Computed values

1. PtLaGeSi2 (I4mm): r²SCAN crystal density 8.06 g/cc, energy relative to competing phases 45 meV/atom, E_coh 5.40 eV atom⁻¹, Fermi-level density of states 0.24 per eV per atom
2. Pt2Be (I4/mmm): PBE crystal density 17.10 g/cc, energy relative to competing phases -67 meV/atom, E_coh 5.50 eV atom⁻¹, Fermi-level density of states 0.37 per eV per atom
3. HgSrO2 (R-3m): r²SCAN crystal density 6.58 g/cc, energy relative to competing phases -161 meV/atom, E_coh 3.84 eV atom⁻¹
4. NbNiSr2O6 (R-3): r²SCAN crystal density 5.86 g/cc, energy relative to competing phases 4 meV/atom, E_coh 5.85 eV atom⁻¹, Fermi-level density of states 0.14 per eV per atom
5. ReSeS (F-43m): r2SCAN+rVV10 crystal density 8.80 g/cc, energy relative to competing phases -6 meV/atom, E_coh 5.17 eV atom⁻¹
6. MgCuAs (P4/nmm): r²SCAN crystal density 5.50 g/cc, energy relative to competing phases 22 meV/atom, E_coh 3.25 eV atom⁻¹
7. Al4GeAs4O18 (Cmm2): r²SCAN crystal density 5.26 g/cc, energy relative to competing phases 20 meV/atom, E_coh 5.11 eV atom⁻¹
8. RhCaGe (Pnma): r²SCAN crystal density 6.33 g/cc, energy relative to competing phases 28 meV/atom, E_coh 4.60 eV atom⁻¹, Fermi-level density of states 0.46 per eV per atom